Calculated properties

Formula, Space group, Case, Method, Remark, Result
La3BiSe2, P-3m1, "(10-10) surface, 15.2 Å film", r²SCAN, -, mean distance to the nearest neighbour 3.028 Å; distance between the film's outermost nuclei 13.77 Å; shortest distance between two atoms 2.895 Å
Zr₃C, R-3m, "(11-20) facet, 9.7 Å thick film", r²SCAN, -, mean distance to the nearest neighbour 2.432 Å; distance between the film's outermost nuclei 8.145 Å; shortest distance between two atoms 2.131 Å
VCo2Ga3, P4/mmm, "(110) surface, 5.9 Å film", GGA-PBEsol, doubtful, mean distance to the nearest neighbour 2.437 Å; distance between the film's outermost nuclei 4.391 Å; shortest distance between two atoms 2.377 Å
Al₂FeMn, I-4m2, "(100) facet, 3.6 Å thick film", GGA-PBEsol, -, mean distance to the nearest neighbour 2.374 Å; distance between the film's outermost nuclei 2.870 Å; shortest distance between two atoms 2.294 Å
NiCo₅Mn₆, Immm, "(001) facet, 18.0 Å thick film", r²SCAN, -, mean distance to the nearest neighbour 2.460 Å; distance between the film's outermost nuclei 16.30 Å; shortest distance between two atoms 2.448 Å
BaZn2Al, R-3m, "(11-20) surface, 4.4 Å film", r²SCAN, -, mean distance to the nearest neighbour 2.778 Å; distance between the film's outermost nuclei 2.663 Å; shortest distance between two atoms 2.595 Å
ZrCu2In, Fm-3m, "(110) surface, 6.7 Å film", r²SCAN, -, mean distance to the nearest neighbour 2.736 Å; distance between the film's outermost nuclei 4.772 Å; shortest distance between two atoms 2.716 Å
WNiCa₂O₆, P2₁/c, "(010) facet, 8.3 Å thick film", HSE, -, mean distance to the nearest neighbour 1.943 Å; distance between the film's outermost nuclei 7.600 Å; shortest distance between two atoms 1.791 Å
ZnLiCl₃, Cmc2₁, "atomically thin sheet, 2 layers thick", r²SCAN+D3(BJ), -, mean distance to the nearest neighbour 2.290 Å; height between the outermost atoms 17.08 Å; mean spacing of the layers 9.598 Å
Zn₂Be₂MgS₅, R3m, "(11-20) facet, 7.3 Å thick film", HSE, -, mean distance to the nearest neighbour 2.177 Å; distance between the film's outermost nuclei 6.192 Å; shortest distance between two atoms 2.009 Å
Ca2MgPd2, Immm, "(100) surface, 8.6 Å film", r²SCAN, -, mean distance to the nearest neighbour 2.728 Å; distance between the film's outermost nuclei 6.602 Å; shortest distance between two atoms 2.582 Å
VIr5, Cmmm, "(100) surface, 5.7 Å film", r²SCAN, -, mean distance to the nearest neighbour 2.599 Å; distance between the film's outermost nuclei 3.661 Å; shortest distance between two atoms 2.542 Å
NiZrSi, P6₃mc, "(11-20) facet, 8.0 Å thick film", GGA-PBEsol, -, mean distance to the nearest neighbour 2.395 Å; distance between the film's outermost nuclei 6.083 Å; shortest distance between two atoms 2.334 Å
AuAgCs₂Te₂, P-6m2, "(11-20) facet, 4.7 Å thick film", r²SCAN, -, mean distance to the nearest neighbour 2.923 Å; distance between the film's outermost nuclei 3.136 Å; shortest distance between two atoms 2.600 Å
NbK₂Cl₂Br₄, C2/m, "(001) facet, 5.9 Å thick film", r²SCAN, -, mean distance to the nearest neighbour 2.673 Å; distance between the film's outermost nuclei 3.036 Å; shortest distance between two atoms 2.393 Å
Co₅Fe, P-62m, "(10-10) facet, 11.1 Å thick film", GGA-PBEsol, -, mean distance to the nearest neighbour 2.388 Å; distance between the film's outermost nuclei 9.669 Å; shortest distance between two atoms 2.341 Å